Relaxed structures from a DFT study of Sn on W's site at the ⟨100⟩ edge dislocation in W (Im-3m)

They can include metastable forms and reference structures, such as a clean host or a free molecule. Learned potentials proposed many of the starting structures, and made any amorphous part.

The defect in the dipole's cell (SnW587), relaxed in PBEsol with the first 382 atoms held:
588
Lattice="33.445 0 0 0.0809 31.2054 2.2307 0 0 8.9226" pbc="T T T"
W 15.821 0.064 2.232
W 12.425 0.322 2.232
W 24.232 1.835 2.231
W 20.968 1.888 2.232
W 27.504 1.912 2.231
W 30.802 2.045 2.232
W 17.658 2.068 2.232
W 0.664 2.185 2.232
W 3.999 2.333 2.232
W 14.274 2.309 2.232
W 7.396 2.539 2.232
W 10.779 2.627 2.232
W 22.636 4.068 2.231
W 25.859 4.076 2.231
W 19.402 4.161 2.232
W 29.096 4.163 2.231
W 16.137 4.323 2.232
W 32.348 4.284 2.231
W 2.171 4.414 2.232
W 12.809 4.541 2.233
W 5.481 4.56 2.232
W 8.957 4.834 2.232
W 21.084 6.326 2.231
W 24.266 6.288 2.231
W 27.449 6.329 2.231
W 17.896 6.437 2.232
W 30.641 6.422 2.231
W 0.392 6.541 2.232
W 14.69 6.59 2.232
W 3.595 6.667 2.232
W 11.393 6.681 2.233
W 6.807 6.814 2.232
W 22.718 8.534 2.231
W 25.854 8.534 2.232
W 19.59 8.608 2.232
W 28.993 8.598 2.231
W 16.487 8.743 2.232
W 32.126 8.707 2.232
W 1.792 8.837 2.232
W 13.454 8.913 2.232
W 4.85 8.987 2.232
W 7.802 9.185 2.233
W 10.563 9.183 2.232
W 21.205 10.814 2.231
W 24.3 10.77 2.231
W 27.401 10.803 2.231
W 18.135 10.932 2.232
W 30.495 10.9 2.231
W 0.12 11.032 2.232
W 15.109 11.109 2.232
W 3.159 11.185 2.232
W 12.132 11.34 2.232
W 6.156 11.366 2.233
W 9.147 11.52 2.232
W 22.769 13.034 2.231
W 25.846 13.027 2.231
W 19.71 13.134 2.232
W 28.918 13.105 2.231
W 31.969 13.237 2.232
W 16.683 13.304 2.232
W 13.679 13.516 2.232
W 21.245 15.331 2.231
W 24.306 15.262 2.231
W 27.367 15.314 2.231
W 30.408 15.446 2.232
W 18.22 15.505 2.232
W 15.21 15.702 2.232
W 22.773 17.513 2.232
W 25.827 17.508 2.231
W 28.854 17.647 2.232
W 19.751 17.691 2.232
W 16.747 17.902 2.232
W 24.283 19.686 2.232
W 27.274 19.84 2.231
W 21.297 19.866 2.232
W 18.321 20.097 2.232
W 22.867 22.024 2.232
W 25.628 22.022 2.231
W 19.975 22.294 2.232
W 16.943 22.464 2.232
W 26.622 24.393 2.232
W 22.036 24.525 2.231
W 18.74 24.617 2.232
W 24.471 26.372 2.232
W 27.949 26.646 2.232
W 20.621 26.665 2.232
W 17.293 26.883 2.232
W 22.651 28.58 2.232
W 26.033 28.667 2.232
W 19.156 28.898 2.232
W 29.43 28.874 2.232
W 15.771 29.138 2.232
W 24.314 30.817 2.231
W 21.004 30.885 2.232
W 27.634 30.936 2.232
W 17.608 31.142 2.232
W 30.98 31.095 2.232
W 14.101 0.205 4.463
W 22.601 1.844 4.462
W 25.863 1.861 4.462
W 19.317 1.969 4.462
W 29.15 1.976 4.462
W 32.454 2.115 4.462
W 15.971 2.182 4.463
W 2.324 2.257 4.463
W 5.684 2.424 4.463
W 12.457 2.529 4.462
W 9.075 2.605 4.463
W 21.022 4.102 4.462
W 24.245 4.059 4.462
W 27.475 4.113 4.462
W 17.77 4.238 4.462
W 30.719 4.221 4.462
W 0.532 4.348 4.462
W 14.488 4.428 4.463
W 3.808 4.481 4.462
W 7.179 4.674 4.463
W 10.594 4.912 4.462
W 22.674 6.297 4.462
W 25.855 6.3 4.462
W 19.489 6.374 4.462
W 29.042 6.37 4.462
W 16.29 6.512 4.463
W 32.237 6.48 4.462
W 1.988 6.603 4.462
W 5.187 6.731 4.463
W 13.061 6.655 4.463
W 8.479 6.904 4.462
W 24.284 8.525 4.462
W 21.151 8.563 4.462
W 27.423 8.559 4.462
W 30.56 8.65 4.462
W 18.032 8.67 4.462
W 0.24 8.77 4.463
W 14.951 8.826 4.463
W 3.329 8.908 4.463
W 11.968 9.009 4.462
W 6.335 9.067 4.464
W 9.197 9.36 4.463
W 22.75 10.782 4.462
W 25.85 10.777 4.462
W 28.95 10.845 4.462
W 19.666 10.865 4.462
W 16.614 11.014 4.463
W 32.033 10.962 4.462
W 1.644 11.107 4.463
W 13.614 11.212 4.463
W 4.661 11.273 4.463
W 7.637 11.475 4.463
W 10.658 11.481 4.463
W 24.307 13.019 4.462
W 21.236 13.073 4.462
W 27.384 13.057 4.462
W 18.192 13.211 4.462
W 30.446 13.166 4.462
W 0.043 13.313 4.463
W 15.179 13.408 4.463
W 12.176 13.619 4.463
W 22.773 15.28 4.462
W 25.84 15.273 4.462
W 19.729 15.409 4.462
W 28.889 15.375 4.462
W 16.715 15.603 4.463
W 24.299 17.484 4.462
W 21.254 17.587 4.462
W 27.344 17.567 4.462
W 18.251 17.799 4.463
W 22.772 19.725 4.462
W 25.793 19.731 4.462
W 28.769 19.934 4.463
W 19.815 19.994 4.463
W 16.815 20.193 4.462
W 24.233 21.846 4.462
W 27.095 22.14 4.462
W 21.462 22.197 4.463
W 18.479 22.38 4.463
W 24.951 24.303 4.463
W 28.242 24.476 4.462
W 20.368 24.551 4.462
W 17.139 24.695 4.463
W 22.834 26.295 4.463
W 26.25 26.533 4.463
W 18.942 26.778 4.462
W 24.354 28.601 4.462
W 20.972 28.678 4.463
W 27.746 28.783 4.462
W 17.459 29.025 4.463
W 22.663 30.819 4.462
W 25.969 30.86 4.463
W 19.329 31.001 4.462
W 29.31 31.017 4.463
W 15.821 0.064 6.694
W 12.425 0.322 6.694
W 24.232 1.835 6.693
W 20.968 1.888 6.693
W 27.504 1.912 6.693
W 30.802 2.045 6.693
W 17.658 2.068 6.693
W 0.664 2.185 6.693
W 3.999 2.333 6.693
W 14.274 2.309 6.694
W 7.396 2.539 6.694
W 10.779 2.627 6.694
W 22.636 4.068 6.693
W 25.859 4.076 6.693
W 19.402 4.161 6.693
W 29.096 4.163 6.693
W 16.137 4.323 6.693
W 32.348 4.284 6.693
W 2.171 4.414 6.693
W 12.809 4.541 6.694
W 5.481 4.56 6.694
W 8.957 4.834 6.694
W 21.084 6.326 6.693
W 24.266 6.288 6.693
W 27.449 6.329 6.693
W 17.896 6.437 6.693
W 30.641 6.422 6.693
W 0.392 6.541 6.693
W 14.69 6.59 6.693
W 3.595 6.667 6.693
W 11.393 6.681 6.694
W 6.807 6.814 6.693
W 22.718 8.534 6.693
W 25.854 8.534 6.693
W 19.59 8.608 6.693
W 28.993 8.598 6.693
W 16.487 8.743 6.693
W 32.126 8.707 6.693
W 1.792 8.837 6.693
W 13.454 8.913 6.693
W 4.85 8.987 6.694
W 7.802 9.185 6.694
W 10.563 9.183 6.694
W 21.205 10.814 6.693
W 24.3 10.77 6.692
W 27.401 10.803 6.693
W 18.135 10.932 6.693
W 30.495 10.9 6.693
W 0.12 11.032 6.693
W 15.109 11.109 6.693
W 3.159 11.185 6.693
W 12.132 11.34 6.693
W 6.156 11.366 6.694
W 9.147 11.52 6.694
W 22.769 13.034 6.693
W 25.846 13.027 6.693
W 19.71 13.134 6.693
W 28.918 13.105 6.693
W 31.969 13.237 6.693
W 16.683 13.304 6.693
W 13.679 13.516 6.694
W 21.245 15.331 6.693
W 24.306 15.262 6.693
W 27.367 15.314 6.692
W 30.408 15.446 6.693
W 18.22 15.505 6.693
W 15.21 15.702 6.693
W 22.773 17.513 6.693
W 25.827 17.508 6.693
W 28.854 17.647 6.693
W 19.751 17.691 6.693
W 16.747 17.902 6.693
W 24.283 19.686 6.693
W 27.274 19.84 6.693
W 21.297 19.866 6.693
W 18.321 20.097 6.693
W 22.867 22.024 6.693
W 25.628 22.022 6.692
W 19.975 22.294 6.693
W 16.943 22.464 6.693
W 26.622 24.393 6.693
W 22.036 24.525 6.692
W 18.74 24.617 6.693
W 24.471 26.372 6.693
W 27.949 26.646 6.693
W 20.621 26.665 6.693
W 17.293 26.883 6.693
W 22.651 28.58 6.693
W 26.033 28.667 6.693
W 19.156 28.898 6.693
W 29.43 28.874 6.694
W 15.771 29.138 6.694
W 24.314 30.817 6.693
W 21.004 30.885 6.693
W 27.634 30.936 6.693
W 17.608 31.142 6.693
W 30.98 31.095 6.693
W 14.101 0.205 8.925
W 22.601 1.844 8.924
W 25.863 1.861 8.924
W 19.317 1.969 8.924
W 29.15 1.976 8.924
W 32.454 2.115 8.924
W 15.971 2.182 8.924
W 2.324 2.257 8.924
W 5.684 2.424 8.925
W 12.457 2.529 8.924
W 9.075 2.605 8.925
W 21.022 4.102 8.924
W 24.245 4.059 8.924
W 27.475 4.113 8.924
W 17.77 4.238 8.924
W 30.719 4.221 8.924
W 0.532 4.348 8.924
W 14.488 4.428 8.925
W 3.808 4.481 8.924
W 7.179 4.674 8.924
W 10.594 4.912 8.924
W 22.674 6.297 8.924
W 25.855 6.3 8.924
W 19.489 6.374 8.924
W 29.042 6.37 8.923
W 16.29 6.512 8.924
W 32.237 6.48 8.924
W 1.988 6.603 8.924
W 5.187 6.731 8.925
W 13.061 6.655 8.925
W 8.479 6.904 8.924
W 24.284 8.525 8.924
W 21.151 8.563 8.924
W 27.423 8.559 8.924
W 30.56 8.65 8.924
W 18.032 8.67 8.924
W 0.24 8.77 8.924
W 14.951 8.826 8.924
W 3.329 8.908 8.924
W 11.968 9.009 8.924
W 6.335 9.067 8.925
W 9.196 9.36 8.925
W 22.75 10.782 8.924
W 25.85 10.777 8.924
W 28.95 10.845 8.924
W 19.666 10.865 8.924
W 16.614 11.014 8.925
W 32.033 10.962 8.924
W 1.644 11.107 8.925
W 13.614 11.212 8.924
W 4.661 11.273 8.925
W 7.637 11.475 8.925
W 10.658 11.481 8.925
W 24.307 13.019 8.924
W 21.236 13.073 8.924
W 27.384 13.057 8.924
W 18.192 13.211 8.924
W 30.446 13.166 8.924
W 0.043 13.313 8.925
W 15.179 13.408 8.924
W 12.176 13.619 8.925
W 22.773 15.28 8.924
W 25.84 15.273 8.924
W 19.729 15.409 8.924
W 28.889 15.375 8.924
W 16.715 15.603 8.924
W 24.299 17.484 8.923
W 21.254 17.587 8.923
W 27.344 17.567 8.923
W 18.251 17.799 8.923
W 22.772 19.725 8.923
W 25.793 19.731 8.923
W 28.769 19.934 8.923
W 19.815 19.994 8.923
W 16.815 20.193 8.923
W 24.233 21.846 8.923
W 27.095 22.14 8.923
W 21.462 22.197 8.924
W 18.479 22.38 8.923
W 24.951 24.303 8.924
W 28.242 24.476 8.923
W 20.368 24.551 8.923
W 17.139 24.695 8.923
W 22.834 26.295 8.924
W 26.25 26.533 8.923
W 18.942 26.778 8.923
W 24.354 28.601 8.923
W 20.972 28.678 8.924
W 27.746 28.783 8.923
W 17.459 29.025 8.923
W 22.663 30.819 8.923
W 25.969 30.86 8.923
W 19.329 31.001 8.923
W 29.31 31.017 8.923
W 2.448 0.115 2.232
W 5.795 0.271 2.232
W 9.116 0.391 2.233
W 1.557 13.39 2.232
W 4.576 13.558 2.233
W 7.603 13.696 2.233
W 10.657 13.691 2.232
W 33.436 15.602 2.232
W 3.021 15.76 2.235
W 6.063 15.89 2.231
W 9.126 15.943 2.235
W 12.185 15.874 2.232
W 31.871 17.813 2.232
W 1.458 17.968 2.232
W 4.51 18.091 2.228
W 13.72 18.071 2.232
W 7.585 18.169 2.228
W 10.662 18.17 2.232
W 30.269 20.022 2.232
W 33.306 20.174 2.234
W 2.927 20.3 2.226
W 15.296 20.275 2.231
W 6.027 20.404 2.238
W 9.137 20.432 2.227
W 12.227 20.392 2.234
W 28.577 22.22 2.232
W 31.633 22.37 2.233
W 1.29 22.499 2.236
W 4.4 22.606 2.181
W 13.843 22.599 2.232
W 7.611 22.674 2.181
W 10.724 22.672 2.236
W 29.833 24.541 2.232
W 33.034 24.667 2.234
W 2.778 24.789 2.226
W 15.534 24.77 2.231
W 5.981 24.874 2.24
W 9.173 24.924 2.227
W 12.349 24.881 2.234
W 31.257 26.794 2.232
W 1.079 26.926 2.233
W 14.028 27.046 2.232
W 4.332 27.054 2.228
W 7.572 27.142 2.228
W 10.795 27.141 2.233
W 32.763 29.024 2.231
W 2.626 29.163 2.234
W 5.925 29.298 2.231
W 12.463 29.32 2.232
W 9.198 29.372 2.235
W 0.781 0.039 4.464
W 4.118 0.191 4.463
W 7.461 0.347 4.463
W 10.767 0.39 4.464
W 3.068 13.473 4.463
W 6.086 13.638 4.463
W 9.131 13.72 4.463
W 31.921 15.522 4.463
W 1.504 15.679 4.463
W 4.54 15.828 4.463
W 13.702 15.796 4.463
W 7.591 15.93 4.463
W 10.66 15.921 4.463
W 30.361 17.732 4.463
W 33.386 17.892 4.463
W 2.981 18.034 4.463
W 15.238 17.996 4.462
W 6.046 18.134 4.463
W 12.194 18.131 4.463
W 9.127 18.18 4.463
W 31.783 20.1 4.463
W 1.387 20.239 4.463
W 4.45 20.308 4.463
W 13.765 20.341 4.463
W 7.609 20.376 4.464
W 10.688 20.419 4.463
W 30.102 22.299 4.462
W 33.196 22.437 4.463
W 15.396 22.537 4.463
W 2.879 22.556 4.464
W 12.271 22.643 4.463
Sn 6.005 22.657 4.463
W 9.135 22.681 4.463
W 31.438 24.605 4.463
W 1.181 24.73 4.463
W 13.942 24.834 4.462
W 4.344 24.89 4.464
W 10.767 24.914 4.464
W 7.613 24.96 4.464
W 29.621 26.726 4.463
W 32.898 26.861 4.463
W 2.704 26.993 4.464
W 15.66 26.969 4.463
W 5.955 27.107 4.464
W 12.407 27.107 4.463
W 9.189 27.154 4.464
W 31.102 28.951 4.463
W 0.969 29.098 4.463
W 4.278 29.234 4.463
W 14.115 29.238 4.463
W 7.567 29.349 4.464
W 10.833 29.369 4.463
W 32.646 31.171 4.462
W 2.45 0.112 6.694
W 5.795 0.272 6.694
W 9.115 0.389 6.694
W 1.557 13.39 6.694
W 4.576 13.558 6.694
W 7.603 13.696 6.694
W 10.658 13.691 6.695
W 33.436 15.602 6.694
W 3.021 15.76 6.692
W 6.063 15.89 6.696
W 9.125 15.943 6.692
W 12.185 15.873 6.694
W 31.871 17.813 6.693
W 1.458 17.967 6.694
W 4.51 18.091 6.699
W 13.72 18.071 6.693
W 7.584 18.169 6.699
W 10.662 18.17 6.694
W 30.269 20.021 6.694
W 33.306 20.174 6.692
W 2.927 20.3 6.7
W 15.296 20.275 6.693
W 6.028 20.404 6.689
W 9.137 20.432 6.7
W 12.227 20.392 6.692
W 28.577 22.22 6.693
W 31.633 22.37 6.693
W 1.29 22.498 6.691
W 4.4 22.606 6.746
W 13.843 22.599 6.693
W 7.61 22.674 6.746
W 10.724 22.672 6.69
W 29.832 24.541 6.694
W 33.034 24.667 6.693
W 2.778 24.789 6.701
W 15.534 24.77 6.693
W 5.981 24.874 6.687
W 9.173 24.924 6.701
W 12.349 24.881 6.693
W 31.257 26.794 6.694
W 1.079 26.925 6.694
W 14.028 27.046 6.693
W 4.332 27.054 6.699
W 7.572 27.141 6.699
W 10.796 27.141 6.694
W 32.763 29.024 6.694
W 2.626 29.163 6.692
W 5.925 29.297 6.697
W 12.463 29.32 6.694
W 9.198 29.372 6.692
W 0.781 0.039 8.923
W 4.118 0.191 8.924
W 7.461 0.347 8.925
W 10.767 0.39 8.924
W 3.068 13.475 8.924
W 6.086 13.637 8.925
W 9.13 13.723 8.925
W 31.922 15.523 8.924
W 1.506 15.681 8.924
W 4.54 15.828 8.925
W 13.701 15.797 8.924
W 7.59 15.932 8.925
W 10.657 15.925 8.924
W 30.361 17.731 8.924
W 33.385 17.893 8.924
W 2.981 18.036 8.925
W 15.239 17.995 8.924
W 12.196 18.133 8.924
W 6.046 18.158 8.925
W 9.124 18.184 8.925
W 31.784 20.099 8.924
W 1.393 20.244 8.925
W 4.476 20.348 8.924
W 13.764 20.341 8.924
W 7.581 20.417 8.925
W 10.681 20.425 8.925
W 30.1 22.299 8.924
W 33.19 22.437 8.924
W 15.398 22.537 8.924
W 2.859 22.557 8.925
W 6.006 22.646 8.925
W 12.277 22.644 8.925
W 9.155 22.682 8.925
W 31.439 24.604 8.924
W 1.19 24.727 8.925
W 4.385 24.849 8.925
W 13.942 24.834 8.924
W 7.576 24.919 8.925
W 10.758 24.91 8.925
W 29.62 26.727 8.924
W 32.896 26.86 8.924
W 2.709 26.989 8.925
W 15.661 26.969 8.924
W 5.955 27.085 8.925
W 12.41 27.105 8.924
W 9.186 27.151 8.925
W 31.103 28.951 8.924
W 0.973 29.094 8.924
W 4.279 29.234 8.924
W 14.113 29.238 8.924
W 7.567 29.349 8.925
W 10.83 29.366 8.925
W 32.646 31.171 8.924

The defect in the perfect supercell (SnW251), relaxed in PBEsol with the first 46 atoms held:
252
Lattice="22.0824 0 0 11.0412 20.0759 0 0 0 8.9226" pbc="T T T"
W 11.041 2.231 0
W 11.041 6.692 0
W 9.464 8.923 0
W 12.619 8.923 0
W 17.35 11.153 0
W 20.505 11.153 0
W 23.66 11.153 0
W 26.814 11.153 0
W 22.082 13.384 0
W 22.082 17.845 0
W 11.041 0 2.231
W 11.041 4.461 2.231
W 9.464 6.692 2.231
W 12.619 6.692 2.231
W 7.887 8.923 2.231
W 11.041 8.923 2.231
W 14.196 8.923 2.231
W 18.928 11.153 2.231
W 22.082 11.153 2.231
W 25.237 11.153 2.231
W 20.505 13.384 2.231
W 23.66 13.384 2.231
W 22.082 15.615 2.231
W 11.041 2.231 4.461
W 11.041 6.692 4.461
W 9.464 8.923 4.461
W 12.619 8.923 4.461
W 17.35 11.153 4.461
W 20.505 11.153 4.461
W 23.66 11.153 4.461
W 26.814 11.153 4.461
W 22.082 13.384 4.461
W 22.082 17.845 4.461
W 11.041 0 6.692
W 11.041 4.461 6.692
W 9.464 6.692 6.692
W 12.619 6.692 6.692
W 7.887 8.923 6.692
W 11.041 8.923 6.692
W 14.196 8.923 6.692
W 18.928 11.153 6.692
W 22.082 11.153 6.692
W 25.237 11.153 6.692
W 20.505 13.384 6.692
W 23.66 13.384 6.692
W 22.082 15.615 6.692
Sn 0 0 -0.001
W 6.304 0 0
W 9.463 0 0
W 12.619 0 0
W 15.778 -0.001 0
W 18.932 0.001 0.001
W 4.742 2.235 0.001
W 7.888 2.231 0
W 14.194 2.231 -0.001
W 17.34 2.235 0
W 1.614 2.283 0.002
W 20.466 2.284 -0.001
W 3.16 4.468 0
W 6.309 4.465 0.001
W 9.464 4.462 0
W 12.618 4.462 0
W 15.773 4.465 0
W 18.923 4.467 0
W 22.082 4.474 0.001
W 4.735 6.698 0.001
W 7.889 6.694 0
W 14.194 6.694 0
W 17.346 6.698 0
W 20.503 6.694 0
W 23.659 6.694 0
W 6.309 8.922 0
W 15.773 8.923 0
W 18.927 8.924 0
W 22.082 8.923 0
W 25.238 8.924 0
W 7.886 11.152 0
W 11.041 11.153 0
W 14.196 11.151 0
W 9.464 13.382 0
W 12.62 13.382 -0.001
W 15.777 13.377 0
W 18.93 13.382 0
W 25.234 13.382 0
W 14.2 15.608 0
W 17.35 15.611 0
W 20.505 15.614 0
W 23.659 15.614 0
W 26.814 15.611 -0.001
W 29.963 15.608 -0.001
W 12.657 17.791 0
W 15.784 17.841 0
W 18.929 17.845 0
W 25.235 17.845 0
W 4.745 0 2.227
W 7.89 0 2.229
W 14.192 0 2.231
W 17.337 -0.001 2.228
W 3.164 2.236 2.237
W 6.313 2.232 2.23
W 9.465 2.231 2.231
W 12.618 2.231 2.231
W 15.77 2.232 2.229
W 18.918 2.235 2.237
W 22.082 2.227 2.223
W 4.734 4.464 2.232
W 7.888 4.463 2.231
W 14.194 4.462 2.23
W 17.348 4.464 2.231
W 20.504 4.47 2.236
W 23.662 4.471 2.237
W 6.311 6.694 2.231
W 15.772 6.694 2.231
W 18.926 6.692 2.228
W 22.082 6.694 2.233
W 25.238 6.692 2.229
W 17.35 8.924 2.231
W 20.504 8.923 2.231
W 23.66 8.923 2.231
W 26.815 8.926 2.232
W 6.309 11.15 2.23
W 9.464 11.152 2.23
W 12.619 11.153 2.231
W 15.774 11.151 2.232
W 7.885 13.383 2.228
W 11.042 13.382 2.232
W 14.197 13.383 2.228
W 17.352 13.382 2.231
W 26.813 13.382 2.231
W 9.462 15.606 2.235
W 12.62 15.605 2.236
W 15.775 15.612 2.231
W 18.929 15.613 2.231
W 25.235 15.613 2.23
W 28.389 15.612 2.23
W 11.042 17.849 2.222
W 14.205 17.841 2.236
W 17.354 17.844 2.229
W 20.506 17.845 2.231
W 23.659 17.845 2.231
W 26.811 17.844 2.229
W 29.96 17.84 2.237
W 1.614 0 2.281
W 20.468 -0.001 2.28
W 0 0 4.461
W 3.164 0.001 4.462
W 6.308 0 4.462
W 9.464 0 4.461
W 12.618 0 4.462
W 15.774 0 4.461
W 18.918 -0.001 4.46
W 1.579 2.243 4.462
W 4.734 2.231 4.461
W 7.888 2.232 4.462
W 14.194 2.231 4.461
W 17.349 2.23 4.461
W 20.503 2.241 4.461
W 3.156 4.465 4.462
W 6.311 4.463 4.462
W 9.464 4.462 4.462
W 12.617 4.462 4.461
W 15.771 4.462 4.461
W 18.926 4.464 4.462
W 22.082 4.453 4.462
W 4.733 6.695 4.462
W 7.888 6.693 4.462
W 14.195 6.692 4.461
W 17.349 6.693 4.461
W 20.505 6.694 4.461
W 23.66 6.695 4.462
W 6.31 8.922 4.461
W 15.773 8.921 4.462
W 18.927 8.923 4.461
W 22.082 8.924 4.461
W 25.237 8.922 4.462
W 7.887 11.153 4.461
W 11.042 11.152 4.461
W 14.196 11.153 4.461
W 9.463 13.381 4.46
W 12.619 13.382 4.462
W 15.774 13.382 4.462
W 18.928 13.383 4.462
W 25.236 13.383 4.461
W 28.39 13.381 4.461
W 11.042 15.623 4.46
W 14.197 15.611 4.461
W 17.352 15.613 4.461
W 20.506 15.614 4.462
W 23.659 15.614 4.461
W 26.812 15.613 4.461
W 29.968 15.611 4.461
W 12.62 17.834 4.461
W 15.775 17.845 4.461
W 18.929 17.844 4.462
W 25.235 17.844 4.461
W 28.389 17.844 4.461
W 31.545 17.833 4.461
W 1.615 0 6.643
W 20.468 -0.001 6.641
W 4.745 0.001 6.695
W 7.89 0 6.692
W 14.192 0 6.693
W 17.337 -0.001 6.695
W 3.164 2.236 6.685
W 6.313 2.232 6.694
W 9.465 2.231 6.692
W 12.617 2.231 6.692
W 15.769 2.232 6.693
W 18.919 2.235 6.686
W 22.082 2.227 6.7
W 4.735 4.464 6.692
W 7.888 4.463 6.693
W 14.194 4.462 6.692
W 17.349 4.463 6.692
W 20.504 4.47 6.687
W 23.662 4.47 6.688
W 6.311 6.694 6.692
W 15.772 6.694 6.691
W 18.926 6.692 6.694
W 22.082 6.694 6.69
W 25.238 6.693 6.694
W 17.35 8.925 6.691
W 20.504 8.923 6.692
W 23.66 8.924 6.692
W 26.815 8.925 6.692
W 6.309 11.15 6.691
W 9.464 11.153 6.692
W 12.619 11.152 6.692
W 15.774 11.151 6.691
W 7.885 13.383 6.694
W 11.042 13.382 6.69
W 14.197 13.383 6.694
W 17.352 13.382 6.691
W 26.813 13.382 6.691
W 9.462 15.604 6.685
W 12.62 15.606 6.686
W 15.775 15.612 6.692
W 18.929 15.613 6.693
W 25.235 15.613 6.692
W 28.389 15.611 6.691
W 11.041 17.848 6.699
W 14.205 17.84 6.685
W 17.353 17.844 6.693
W 20.506 17.845 6.692
W 23.658 17.845 6.692
W 26.81 17.844 6.693
W 29.96 17.839 6.685
W 3.15 -0.001 8.921
W 28.388 13.378 8.922
W 11.041 15.601 8.922
W 28.381 17.84 8.922
W 31.51 17.793 8.92
